DFT results

| Formula | Space group | Case | Method | Defect's acceptor level, above the valence-band top [eV] | Defect's deepest level, from the nearer band edge [eV] |
|---|---|---|---|---|---|
| orthorhombic Hf2ON2 | Ibca, No. 73 | Sc atom occupying a Hf lattice site (Sc_Hf) | r²SCAN, against HSE06's band edges | 0.07 | 0.07 |
| chalcopyrite silver aluminium sulfide | - | Ag vacancy (V_Ag) | r²SCAN, against HSE06's band edges | 0.47 | 0.47 |
| orthorhombic BeCuBr3 | C222, No. 21 | Se atom occupying a Br lattice site (Se_Br) | r²SCAN+rVV10, against HSE06's band edges | 1.64 | 1.64 |
| trigonal Al3SiCN3 | P3m1, No. 156 | Sc atom occupying a Si lattice site (Sc_Si) | r²SCAN, against HSE06's band edges | 1.41 | 1.41 |
| AlSi38BC38N2 | Pm | Sc on Si's site | r²SCAN, against HSE06's band edges | 0.76 | 0.76 |
| monoclinic TaS2Cl2 | C2/m, No. 12 | H at an interstitial site (H_i) | r²SCAN+rVV10, against HSE06's band edges | 0.95 | 0.95 |